Calculated properties

tetragonal ScTi5W2Zn4 (space group I4/mmm, no. 139) was studied in PET-OMat-S (machine-learned potential), where its Hill-averaged shear modulus GH equals 47.37 GPa, its Hill Young's modulus EH equals 124.6 GPa, its highest Γ-point phonon frequency of the simulation cell equals 273.1 1/cm, its ν (Hill average) equals 0.315, its isotropic aggregate VP equals 4.777 km/s and its isotropic aggregate VS equals 2.483 km/s.
triclinic As6Cu2GePb3 (space group P1, no. 1) was studied in HSE06, where its ΔHf equals 0.04 eV/atom.
tetragonal BiS4Ta (space group I41/a, no. 88) was studied in GAM, where its ΔHf equals -0.33 eV/atom.
Within HSE06, monoclinic Ag2Br3IK6 (space group C2, no. 5) is found to have a calculated electronic band gap of 2.37 eV.
Within PBEsol, orthorhombic MgPb4Se5 (space group Immm, no. 71) is found to have a density of 7.697 g/cm^3, an average nearest-neighbor distance ⟨dNN⟩ of 2.922 Å, a lattice parameter a of 4.200 Å, a unit cell dimension b of 6.036 Å, a unit-cell parameter c of 21.24 Å and a Se–neighbour distance averaged over the 6 closest atoms of 3.001 Å.
rhombohedral In5N4Sb (space group R3m, no. 160) was studied in PBEsol (remark: without LO-TO splitting), where its highest optical phonon frequency at Γ equals 579 1/cm.
Within HSE06, trigonal Hf6N2O (space group P-31m, no. 162) is found to have a wavenumber of the lowest-lying optical phonon at the Brillouin zone centre (negative if imaginary) of 106.4 1/cm.
Within MACE-MPA-0 (machine-learned potential), tetragonal CoGeZr (space group P4/nmm, no. 129) is found to have a cell volume per atom of 15.9 Å³ per atom.
Within r2SCAN, tetragonal InO8V2Y (space group I-4, no. 82) (remark: doubtful) is found to have an effective mass of electrons of 2.30 m_e.
monoclinic GaN6Sc5 (space group Cm, no. 8) was studied in PBEsol, where its Hill-averaged shear modulus GH equals 45.41 GPa, its Hill Young's modulus EH equals 123.9 GPa, its highest Γ-point phonon frequency of the simulation cell equals 609.3 1/cm, its mixing energy relative to GaN and ScN in the F-43m structure equals 36.83 meV/atom, its ν (Hill average) equals 0.364 and its isotropic aggregate VP equals 7.462 km/s.
rhombohedral AtBrClFr (space group R3m, no. 160) was studied in HSEsol, where its calculated electronic band gap equals 2.79 eV.
Mo6GeSi (space group Pm-3) was studied in HSE06, where its density of electronic states g(E) within roughly 0.2 eV on either side of the Fermi level equals 0.360 states/eV per atom.